PBEsol+DMFT predicts that MgPtPdSi [Pmmm] (on the lattice of MgPtPdGe) has a calculated band gap Eg of 0.00 eV.